Simulation summary

At the SevenNet-0 (machine-learned potential) level, MgRuPtIn in P4/mmm (remark: doubtful: it relaxed to a cell whose proportions differ from the given one's by over 8%) shows an average volume per atom of 16.7 Å3/atom. According to HSE06+D3(BJ), MnI2 (manganese iodide) in C2/m has a harmonic mean of the directional hole effective masses of 0.685 mₑ and a maximum site-projected spin moment of 4.684 μ_B. In experiments on MnI2 (CdI2 type, P-3m1), the ordered moment is 4.6 μB (for Mn, helimagnetic phase). At the r2SCAN meta-GGA level, ordered Y2Si2.5Ge0.5 in C2/m (-0.5% strain applied along the [001] axis) shows a unit-cell edge length a of 7.249 Å, a b lattice parameter of 8.460 Å, a c of 7.190 Å, a calculated density of 4.669 g/cm3, a mean distance to the closest neighbouring atom of 2.679 Å and a minimum distance from Si to its nearest neighbors of 2.400 Å. At the DFT-LDA level, KLiCdS2 in C2/m shows an average volume per atom of 23.1 Å3/atom. According to GGA-PBEsol, TaIr in Cmcm has a calculated E_gap of 0.00 eV. According to r2SCAN meta-GGA, Ag2Cd2InGa in Pm has a minimum distance from Cd to its nearest neighbors of 2.885 Å and a maximum distance from Cd to its first-shell neighbors of 3.579 Å. According to MACE-MPA-0 (machine-learned potential), CuRhAl12 in R-3 has an average volume per atom of 15.5 Å3/atom. At the PET-OMAD-S (machine-learned potential) level, GaVO4 in P2/c shows an average volume per atom of 9.6 Å3/atom. At the r2SCAN meta-GGA level, YSc2In2N5 in R3m (+1% strain applied along the [0001] axis) shows an average volume per atom of 12.7 Å3/atom. According to GGA-PBEsol, Mn2V3GaS8 in R-3m (remark: not the ground state) has a bulk modulus of 70 GPa. According to r²SCAN+D3(BJ), α-oxygen has a net magnetization of 1.00 μB/atom. At the HSE06 hybrid DFT level, BaP3 in P21/c (remark: doubtful) shows a harmonic mean of the directional hole effective masses of 0.794 mₑ. According to DFT-LDA, CuAgIrBr6 in R3 ((0001)-plane biaxial strain: +2.4%, cell clamped out of plane) (remark: doubtful: the smearing may have much effect on the result) has a near-E_F spin polarization of -18.15 % and a maximum site-projected spin moment of 0.188 μ_B. At the GGA-PBEsol level, WMoIr2Co4 in Amm2 shows a mean density of states in a window of roughly ±0.2 eV centred on E_F of 0.791 states/eV per atom, a near-E_F spin polarization of 6.25 % and a maximum site-projected spin moment of 0.489 μ_B. According to SevenNet-l3i5 (machine-learned potential), Ag4Al3GaTe8 in Cm (-3% strain applied along the [001] axis) has an average volume per atom of 31.5 Å3/atom. At the r2SCAN meta-GGA level, Cd2TiO4 in P4322 shows an average volume per atom of 13.1 Å3/atom. At the HSE06 hybrid DFT level, LiYO2 in P4/nmm shows a calculated lowest direct bandgap of 2.967 eV. According to r²SCAN+rVV10, ordered Sn0.5Ge0.5O in Pc ((010)-plane biaxial strain: +1%) has an average volume per atom of 17.4 Å3/atom. According to GGA-PBEsol, Cr2Hf2C3 in R3m has an average volume per atom of 11.2 Å3/atom. According to r2SCAN meta-GGA, H4MnNBr3 in P63 (remark: not the ground state) has an average volume per atom of 18.0 Å3/atom. At the MACE-MPA-0 (machine-learned potential) level, Ag3Rh3Ni6Al4 in Cm shows a lowest optical phonon frequency at Γ (imaginary shown as negative) of 71.54 cm⁻¹. According to GGA-PBEsol, B3P2As in Pmm2 (at a pressure of 16 GPa) (remark: doubtful) has an ε(0) of 9.8. At the r2SCAN meta-GGA level, PdAu3Ga6 in P3m1 (at a pressure of 12 GPa) shows a unit-cell edge length a of 3.878 Å, a c of 12.81 Å, a calculated density of 11.10 g/cm3, a mean distance to the closest neighbouring atom of 2.518 Å, a minimum distance from Pd to its nearest neighbors of 2.463 Å and a maximum distance from Pd to its first-shell neighbors of 2.670 Å. According to PET-MAD-S 1.6 (machine-learned potential), PbZrO3 (PZO) in Amm2 ([100], [010] shear strain component = +3%) has a strain-induced change in total energy of 2.952 meV per atom and a shear stress τ of 2.144 GPa. According to MS-PBEl, ZnHg2SSe2 in P3m1 has a ΔE_f of -0.06 eV/atom. At the HSE06+D3 level, C10H6Br2N2O4 in P-1 (at a pressure of 2 GPa) shows a calculated E_gap of 2.30 eV. According to QSGW, Cl (chlorine) in Cmce (at a pressure of 6 GPa) has a calculated E_gap of 5.96 eV. At the HSE06+D3(BJ) level, C12H12S4 in P21/c (at 2 GPa) shows a calculated E_gap of 2.14 eV. According to evGW@r²SCAN, Mg2CdZnS4 in P3m1 has a calculated lowest direct bandgap of 3.695 eV. At the HISS+SOC level, Sr4Ni3As in Pmm2 shows a mean density of states in a window of roughly ±0.2 eV centred on E_F of 0.361 states/eV per atom. According to r2SCAN meta-GGA, cubic titanium trialuminide (-3% strain applied along the [110] axis) has a lowest optical phonon frequency at Γ (imaginary shown as negative) of 270.4 cm⁻¹. At the SevenNet-l3i5 (machine-learned potential) level, Be2Si2PAs3 in C2 shows a bulk modulus of 89 GPa.